Calculated properties

Q: What does HSE06 give for H-decorated O vacancy near the interface of amorphous HfO₂ on amorphous InGaZnO₄ (a-HfO₂ side of interface 1, d = 1.1 Å) (remark: one site in one model; a nearby site is lower; a lower state of another sort isn't counted; a lower structure may be missing; the passivant doesn't stay bonded at the defect; binding against interstitial H probably comes from the glass's unlike sites, not an attraction; includes a wider rearrangement of the stack; not checked against measurements)?
A: The binding energy (positive if bound) relative to interstitial H 5.6 Å into the amorphous HfO2 (Fermi level at mid-gap of amorphous InGaZnO4) is 2.29 eV.

Q: What does r²SCAN give for H-decorated O vacancy near the interface of amorphous HfO₂ on amorphous In₃GaZn₂O₈ (a-HfO₂ side of interface 1, d = 0.1 Å) (remark: one site in one model; a lower structure may be missing; the passivant doesn't stay bonded at the defect; binding against interstitial H probably comes from the glass's unlike sites, not an attraction; includes a wider rearrangement of the stack; not checked against measurements)?
A: The binding energy (positive if bound) relative to interstitial H 5.6 Å into the amorphous HfO2 (Fermi level at mid-gap of amorphous In3GaZn2O8) is 0.85 eV.